Q: What does DFT-r2SCAN give for Y2IrSi2 (space group No. 127)?
A: The resistivity × MFP, worst axis is 19.5 ×10⁻¹⁶ Ω m².

Task: estimate the r2SCAN shifted to the HSE06 gap result for Na3LiRu2O6 (space group No. 12).
Answer: calculated offset of the absorption onset above the band gap 0.05 eV, E_onset (direct absorption, α = 10/μm) 2.16 eV, α at 589 nm (direct transitions only) 0.00 per μm and ideal PCE at 0.5 μm absorber thickness (direct transitions only) 18.9 %

Task: estimate the r2SCAN+rVV10 result for KCe2AgSe4 (space group No. 63).
Answer: band center ε_4f − E_VBM of occupied Ce states -0.23 eV, Se 4p PDOS per atom integrated over occupied states 4.7 and band center ε_4p − E_VBM of occupied Se states -2.77 eV

Q: What does DFT-r2SCAN give for LaAuZnAl2 (space group No. 119)?
A: The σ_abs/V for a small spherical nanoparticle in water at λ = 400–700 nm is 18 μm²/μm³ and the σ_abs/V for a small spherical nanoparticle in water at λ = 700–1350 nm is 7.1 μm²/μm³.

Q: What does DFT-r2SCAN give for SrSn(SO4)2 (space group No. 147)?
A: The mean atoms-in-molecules (AIM) charge on Sr is 1.73 e, the mean atoms-in-molecules (AIM) charge on Sn is 1.64 e, the mean atoms-in-molecules (AIM) charge on S is 4.07 e and the mean atoms-in-molecules (AIM) charge on O is -1.44 e.

Task: estimate the DFT-r2SCAN result for NiPt2Sn8 (space group No. 2).
Answer: orbital-resolved DOS at EF for Ni 3d (eV⁻¹ per Ni atom) 0.24, orbital-resolved DOS at EF for Pt 5d (eV⁻¹ per Pt atom) 0.19, orbital-resolved DOS at EF for Sn 5s (eV⁻¹ per Sn atom) 0.060 and orbital-resolved DOS at EF for Sn 5p (eV⁻¹ per Sn atom) 0.32

Task: estimate the DFT-r2SCAN result for Sc6Ni2Rh (space group No. 71).
Answer: Sc 3d PDOS per atom integrated over occupied states 1.9, mean energy of the filled scandium 3d states measured from the Fermi level -1.55 eV, Ni 3d PDOS per atom integrated over occupied states 8.9, mean energy of the filled nickel 3d states measured from the Fermi level -2.32 eV, Rh 4d PDOS per atom integrated over occupied states 8.4 and mean energy of the filled rhodium 4d states measured from the Fermi level -2.74 eV

Q: What does DFT-r2SCAN give for SrRhO3 (space group I4/mcm)?
A: The interband contribution to ε2 at 0.5 eV is 22, the interband contribution to ε2 at 0.75 eV is 9.8, the interband contribution to ε2 at 1 eV is 10, the interband contribution to ε2 at 1.25 eV is 8.4, the interband contribution to ε2 at 1.5 eV is 14 and the interband contribution to ε2 at 2 eV is 12.